- B5P3As2 in No. 5: PBEsol formation enthalpy -0.3 eV atom⁻¹
- titanium disulfide (TiS2) in No. 205: rSCAN (remark: doubtful: it includes the strain energy of another functional's geometry) formation enthalpy -1.2 eV atom⁻¹ [observed: TiS2 (P-3m1): formation enthalpy = -400.8 kJ/mol (298.15 K)]
- Pb5C3Ge2 in No. 156: WC (remark: doubtful: it includes the strain energy of another functional's geometry) formation enthalpy 1.1 eV atom⁻¹
- barium antimonide (BaSb4) in No. 14: PBEsol average Ba-site bond length (6 nearest neighbors) 3.508 Å